Calculated properties

We ran HSE06 hybrid DFT on vanadium replacing Si neighboring S replacing C in 4H-SiC (4H polytype, charge +1, spin 1, on the quasi-cubic site of C and the quasi-cubic site of Si, about C3v symmetry, nucleus: C with 4 Si at 1.87 to 1.89 Å, 4.05 Å from the atom with the most spin, mean of 6 alike) and found that its A_iso(¹³C) is 2.89 MHz, its axial component b of the carbon-13 hyperfine tensor (A∥ = a + 2b) is 0.49 MHz, its atomic spin population (Voronoi partitioning) is 0.006 electrons, its site-projected net spin of s character (PAW sphere) is 0.001 electrons and its p-projected spin magnetization within the atom's PAW sphere is 0.003 electrons.
We ran PBEsol on HSE06 geometries on a substitutional Mn atom in cubic diamond (C) (charge 0, spin 1/2, about D2d symmetry, nucleus: C with 4 C at 1.51 to 1.55 Å, 2.55 Å from the atom with the most spin, mean of 4 alike) and found that its A_iso(¹³C) is 27.0 MHz, its axial component b of the carbon-13 hyperfine tensor (A∥ = a + 2b) is 2.55 MHz and its atomic spin population (Voronoi partitioning) is 0.016 electrons.